First-principles data

formula; symmetry; method; result; measured
tetragonal BaTiO3; P4mm; DFT-PBEsol; "lowest optical-branch frequency at the BZ center (negative for an imaginary mode) -109.6 cm-1; mean high-frequency relative permittivity 6.201; mean long-wavelength refractive index 2.490; double refraction (n_e − n_o) -0.144"; electronic permittivity 5.76 (square of refractive index), refractive index 2.4 (average index), size of the birefringence 0.064 (single crystal, at 600 nm)
HgSn4S2Te3; I4/mmm; DFT-PBEsol; lowest optical-branch frequency at the BZ center (negative for an imaginary mode) -79.15 cm-1; -